reaction Ru(dmpd)2(g) + 14 (CH3)2NNH2(g) → Ru(s) + 14 CH3NCH2(g) + 14 HCN(g) + 25 H2(g), dmpd: 2,4-dimethylpentadienyl by optB88-vdW//rev-vdW-DF2 (remark: this method missed its lab check, putting depositions too far uphill) → ΔE_el for the reaction 24.81 eV, free energy of reaction, ΔG_r, at 200 °C and a partial pressure of 1 bar for each gas -8.69 eV, free energy of reaction, ΔG_r, at 300 °C and a partial pressure of 1 bar for each gas -14.18 eV, free energy of reaction, ΔG_r, at 400 °C and a partial pressure of 1 bar for each gas -19.75 eV
the reaction Mo((CH3)3CN)2(N(CH3)2)2(g) + 9 H2(g) → Mo(s) + 2 N2(g) + 12 CH4(g) by optB88-vdW//rev-vdW-DF2 (remark: this method missed its lab check, putting depositions too far uphill) → ΔE_el for the reaction -7.03 eV, free energy of reaction, ΔG_r, at 200 °C and a partial pressure of 1 bar for each gas -9.54 eV, free energy of reaction, ΔG_r, at 300 °C and a partial pressure of 1 bar for each gas -10.22 eV, free energy of reaction, ΔG_r, at 400 °C and a partial pressure of 1 bar for each gas -10.85 eV
reaction Rh(cod)Cp(g) + 13 (CH3)2NNH2(g) → Rh(s) + 13 CH3NCH2(g) + 13 HCN(g) + 43/2 H2(g), cod: 1,5-cyclooctadiene by r2SCAN+rVV10//rev-vdW-DF2 (remark: this method missed its lab check, putting depositions too far uphill) → ΔE_el for the reaction 27.61 eV, free energy of reaction, ΔG_r, at 200 °C and a partial pressure of 1 bar for each gas -2.23 eV, free energy of reaction, ΔG_r, at 300 °C and a partial pressure of 1 bar for each gas -7.13 eV, free energy of reaction, ΔG_r, at 400 °C and a partial pressure of 1 bar for each gas -12.11 eV